* tetragonal TiCoCuNi (P4mm), on the lattice of TiCoCuAl: DFT-LDA net magnetization 0.33 Bohr magnetons per atom